Simulation summary

4H-SiC [P63mc, hexagonal], oxygen-aluminum pair (O_C–Al_Si), 4H polytype, charge 0, spin 1/2, on the hexagonal site of C and the quasi-cubic site of Si, about C1 symmetry, nucleus: Si with 3 C at 1.85 to 1.86 Å, with the most spin | r2SCAN on HSE06 geometries | spin density integrated over the atom's Voronoi cell: 0.461 electrons
polar orthorhombic HfO2 [Pca21, orthorhombic], zirconium-silicon pair (Zr_Hf–Si_Hf), charge -1, spin 1/2, about C1 symmetry, nucleus: Si with 3 O at 1.68 to 1.71 Å, part of the defect and with the most spin | PBEsol on HSE06 geometries (remark: the electron may be partly the host's own) | spin density integrated over the atom's Voronoi cell: 0.551 electrons